Simulation summary

Crystal; Case; Theory; Remark; Result
In-Zn-O in the amorphous phase (In:Zn at. ratio 2:1); "Zn atom (bonded to 4 O; 3.14 Å from the defect) at interstitial H (charge -1; as H on metal; nearest metals Zn at 2.0 Å, In at 2.0 Å, Zn at 2.0 Å, Zn at 2.3 Å and Zn at 3.1 Å)"; HSE06 on r²SCAN geometries; "such values missed their lab check; a learned potential made the glass; it may ionize in a larger cell; usually not the lowest form at this charge; the sign means little, as η is near 1"; ⁶⁷Zn NQCC (C_Q) 10.5 MHz
amorphous 1:3:6 indium-gallium-zinc oxide; Zn atom (bonded to 4 O at 1.90 to 2.01 Å), pristine, quenched model 6; HSE06 on r²SCAN geometries; "such values missed their lab check; a learned potential made the glass"; ⁶⁷Zn NQCC (C_Q) 19.8 MHz
amorphous In-Ga-Zn oxide (In:Ga:Zn = 1:4:1); Zn atom (bonded to 4 O at 1.97 to 2.07 Å), defect-free, quenched sample 3; DFT (r2SCAN); "such values missed their lab check; a learned potential made the glass"; "⁶⁷Zn NQCC (C_Q) -10.9 MHz; quadrupolar asymmetry parameter ηQ 0.61"
amorphous 1:3:2 indium-gallium-zinc oxide; "Zn atom (bonded to 4 O; 3.73 Å from the defect) at interstitial H (charge +1; as a hydroxyl; nearest metals Ga at 2.4 Å, Ga at 2.5 Å, Ga at 2.5 Å, Zn at 2.6 Å and In at 3.1 Å)"; DFT (r2SCAN); "such values missed their lab check; a learned potential made the glass"; "⁶⁷Zn NQCC (C_Q) -21.9 MHz; quadrupolar asymmetry parameter ηQ 0.83"